PBEsol run on Nb2VSnO8 (No. 44) (remark: doubtful: the cell and its end members may not have kept one structure) finished: ΔH_mix relative to VSn3O8 (Immm) and Nb3VO8 (Immm) = 11.45 meV atom⁻¹